Calculated properties

Q: What does PBEsol give for the band of the bend of OH bonded to Si (mixed with the Si-O stretch of OH bonded to Si; the higher in wavenumber of 2 such; one mode per cell) at the reacting site before the step O-H* + O-HfBr3* → (O)2HfBr2* + HBr (earlier: HfBr4 binds at O-H and loses Br as HBr) on amorphous SiO₂ surface carrying 4.1 × 10¹⁴ OH/cm² (A_cell = 1.5 nm²) (remark: such values missed their lab check in r2SCAN+rVV10; one small patch, and a learned potential made the glass)?
A: The ω_harm is 930 1/cm.